Calculated properties

When a Σ13(320) grain boundary in Rh with S at interstitial site 1, Si at the roomy substitutional site and S at the tight substitutional site is calculated with r2SCAN (VASP, on a learned potential's structure, coarse mesh), the energy of segregation per defect is -1.14 eV and the boundary energy γ is -0.516 J m⁻².
We ran a tunnelling model on r2SCAN (VASP, relaxed, force limit: 0.01) on S for Ge in the film (site 8, with 9 Ti as neighbours) at a contact of amorphous Ti0.62(Si,Ge)0.38 on Si0.5Ge0.5, sample 3 and found that its log10 of the specific contact resistance in Ω cm² is -8.97.
When an atom of sulfur moving across linkage 29 (Si²⁺-O-Si⁴⁺, bond angle of 171 degrees) in model A of the interface between Si(001) and SiO₂ is calculated with PET-MAD (a learned potential), the energy difference for the hop (final minus initial) is 0.364 eV and the E_m is 0.766 eV.
When the W Σ13(510) GB with interstitial S at site 1 is calculated with r2SCAN (CP2K, on a learned potential's structure), the GB resistance-area product (RA) is 1.132 fΩ m².